First-principles data

According to PBEsol+DMFT, the (100) GdTiO3 surface [Pnma, #62] (film thickness 8.4 Å) has a largest persistent d-electron local moment in the paramagnet of 0.857 Bohr magnetons and a max. d-shell μ_inst of 1.351 Bohr magnetons.

According to PBEsol+DMFT, a Li substitutional on Ni (site 1 of 2) in Ni3Au [I4/mmm, #139] (16.7% Li doping) has a largest persistent d-electron local moment in the paramagnet of 0.388 Bohr magnetons and a max. d-shell μ_inst of 1.017 Bohr magnetons.

At the PBEsol+DMFT level, the (100) surface of Ti2VSi2 [P4/mbm] (9.6 Å film) shows a largest persistent d-electron local moment in the paramagnet of 1.198 Bohr magnetons, a max. d-shell μ_inst of 2.264 Bohr magnetons and a mass enhancement m*/m of 1.586.

At the PBEsol+DMFT level, TiPt3Cu2 [P2/m, #10] shows a largest persistent d-electron local moment in the paramagnet of 0.090 Bohr magnetons, a max. d-shell μ_inst of 1.557 Bohr magnetons and a mass enhancement m*/m of 1.050.

At the PBEsol+DMFT level, Co2NiPd11Sb2 [I4/mmm, #139] shows a largest persistent d-electron local moment in the paramagnet of 1.899 Bohr magnetons and a max. d-shell μ_inst of 1.998 Bohr magnetons.

According to PBEsol+DMFT, Mg14MnBi [P-6m2, #187] has a largest persistent d-electron local moment in the paramagnet of 3.450 Bohr magnetons and a max. d-shell μ_inst of 3.557 Bohr magnetons.

According to PBEsol+DMFT, the (100) LaPdNiSb2 surface [P4/nmm, #129] (film thickness 6.8 Å) has a largest persistent d-electron local moment in the paramagnet of 0.093 Bohr magnetons, a max. d-shell μ_inst of 0.990 Bohr magnetons and a mass enhancement m*/m of 1.156.

According to PBEsol+DMFT, a neutral missing O atom (next to 2 Fe and 1 Hf) in PbFe2HfO6 [Amm2, #38] (supercell of 30 atoms) (remark: not the ground state) has a largest persistent d-electron local moment in the paramagnet of 4.697 Bohr magnetons and a max. d-shell μ_inst of 4.726 Bohr magnetons.